C15 CaPd2 (Fd-3m, No. 227)
functional: r2SCAN
density of states within about 0.2 eV of the Fermi level: 0.486 states/eV per atom

CrCTe (Pmn21)
functional: PBE
lattice constant a: 3.394 Å
lattice constant b: 4.706 Å
lattice constant c: 5.789 Å
density: 6.883 g/cm³
mean distance to the nearest neighbour: 2.089 Å
shortest distance from C to its first shell of neighbours: 2.044 Å

orthorhombic Ce-Au-Ag-Cu compound Ce4AuAgCu2 (Pmmm, No. 47)
functional: PET-OMat-S (machine-learned potential)
volume: 22 Å³/atom

bcc tungsten
functional: AM05
density of states within about 0.2 eV of the Fermi level: 0.439 states/eV per atom
mean Fermi velocity: 8.285 10⁵ m/s
shear modulus (Hill average): 162.2 GPa
Young's modulus (Hill average): 419.4 GPa
elastic constant C11: 561.7 GPa
elastic constant C12: 224.3 GPa
observed: shear modulus 160 GPa (bcc, polycrystal), Young's modulus 411 GPa (isotropic), C11 523.3 GPa (single crystal, 300 K, adiabatic), C12 204.53 GPa (bcc, single crystal, 300 K, adiabatic)